At the DFT (r2SCAN) level, H_O in low-density a-InGaZnO$_{4}$ (4.75 g/cm³) (charge 0, with H bonded to Zn at 1.77 Å, In at 1.88 Å, and 2.80 Å from the nearest O) (remark: a learned potential made the glass) shows a Bader charge of the hydrogen atom of -0.45 e.
According to DFT (r2SCAN), an O vacancy filled by one H in amorphous In-Ga-Zn oxide, In:Ga:Zn atomic ratio 1:3:6 (charge 0, with H bonded to Zn at 1.59 Å, Zn at 1.73 Å, Ga at 2.13 Å, and 2.43 Å from the nearest O) (remark: a learned potential made the glass) has a Bader charge of the hydrogen atom of -0.40 e.
At the DFT (r2SCAN) level, the H interstitial ($\mathrm{H_{i}}$) in TiSi$_{2}$ [No. 63] (another low site, H next to 2 Si and 2 Ti, 1.56 Å from the nearest ideal Si site) shows a net Bader charge of hydrogen of -0.68 e and a volume of the H atom's Bader basin of 4.6 Å^3.
According to DFT (r2SCAN), the H interstitial ($\mathrm{H_{i}}$) in W [No. 223] (another low site, H next to 4 W, 1.75 Å from the nearest ideal W site) has a net Bader charge of hydrogen of -0.55 e and a volume of the H atom's Bader basin of 3.4 Å^3.
At the DFT (r2SCAN) level, an O vacancy filled by one H in amorphous In-Ga-Zn oxide, In:Ga:Zn atomic ratio 5:1:6 (charge 0, with H bonded to In at 1.88 Å, In at 2.01 Å, In at 2.15 Å, and 2.45 Å from the nearest O) (remark: a learned potential made the glass) shows a Bader charge of the hydrogen atom of -0.50 e.
At the DFT (r2SCAN) level, interstitial hydrogen in amorphous gallium zinc oxide (Ga:Zn = 1:2) (charge 0, with H bonded to Zn at 1.85 Å, Zn at 1.86 Å, and 2.37 Å from the nearest O) (remark: a learned potential made the glass) shows a Bader charge of the hydrogen atom of -0.13 e.
At the DFT (r2SCAN) level, one additional H atom incorporated in an amorphous MoN matrix (in one cell, at the highest saddle of the easiest endless path, with nearby atoms Mo 1.70, Mo 1.76, Mo 1.78, N 1.92 Å away) (remark: a learned potential made the glass) shows a QTAIM charge on H of -0.41 e, an approximate partial molar volume of hydrogen (per atom) of 4.3 Å^3 and a max. host atom displacement (Mo moves most) of 0.16 Å.
According to DFT (r2SCAN), an O vacancy holding one H in amorphous In-Ga oxide (In:Ga = 1:1) (charge 0, with H bonded to Ga at 1.58 Å, In at 2.29 Å, and 2.75 Å from the nearest O) (remark: a learned potential made the glass) has a Bader charge of the hydrogen atom of -0.44 e.
At the DFT (r2SCAN) level, one H trapped in an O vacancy in amorphous Ga$_{2}$O$_{3}$ (charge 0, with H bonded to Ga at 1.68 Å, Ga at 2.00 Å, and 2.48 Å from the nearest O) (remark: a learned potential made the glass) shows a Bader charge of the hydrogen atom of -0.50 e.
At the DFT (r2SCAN) level, an O vacancy holding one H in amorphous In-Ga oxide (In:Ga = 1:5) (charge 0, with H bonded to Ga at 1.54 Å, Ga at 2.02 Å, and 2.32 Å from the nearest O) (remark: a learned potential made the glass) shows a Bader charge of the hydrogen atom of -0.40 e.
According to DFT (r2SCAN), an O vacancy filled by one H in amorphous In-Ga-Zn oxide, In:Ga:Zn atomic ratio 1:1:2 (charge 0, with H bonded to Ga at 1.61 Å, Ga at 1.79 Å, and 2.48 Å from the nearest O) (remark: a learned potential made the glass) has a Bader charge of the hydrogen atom of -0.46 e.